First-principles data

Formula, Space group, Case, Method, Remark, Result
I2Mg2S3Sb2Se, "Cm, no. 8", -, r2SCAN, -, direction-averaged hole mass m_h (harmonic mean) 0.816 m_0; ω_max(Γ) of the simulation cell 326.1 cm⁻¹; mixing enthalpy with respect to C2/m MgSbSe2I and C2/m MgSbS2I 1.447 meV atom⁻¹
ClCsHRb, "R3m, no. 160", "+1.6% biaxial strain in the (0001) plane, other dimensions held", PBEsol, without LO-TO splitting, ω_max(Γ) 525 cm⁻¹
AtH2Na3, "I4/mmm, no. 139", -, MS-PBEl, -, formation energy per atom -0.58 eV/atom
CuIn2, "Fm-3m, no. 225", -, TM, -, formation energy per atom -0.01 eV/atom
CoPtH6, R-3, -, PBEsol, -, volume 6.5 A^3/atom
AsIn3PSb, "C2221, no. 20", -, AM05, -, volume 29.4 A^3/atom
La2CrMoO8, C2, +2% uniaxial strain along [001], PBEsol, without LO-TO splitting, ω_max(Γ) 830 cm⁻¹
Br3Ca3P, "Pm-3m, no. 221", -, r2SCAN, -, "lowest zone-center optical phonon frequency (negative if imaginary) 44.59 cm⁻¹; relative permittivity ε_r (electronic contribution, averaged over directions) 4.457; mean long-wavelength refractive index 2.111; Δn (n_e − n_o) 0.000"